Task: estimate the LDA result for Ag4OSe (space group P4mm) (remark: doubtful: it relaxed to a cell whose proportions differ from the given one's by over 8%; without LO-TO splitting).
Answer: ω_max(Γ) 414 cm⁻¹